Simulation summary

Within DFT (r2SCAN), PdNiSi (Pnma) (remark: the crystal is unstable) is found to have an energy released upon reaction with solid S of 0.64 eV per atom.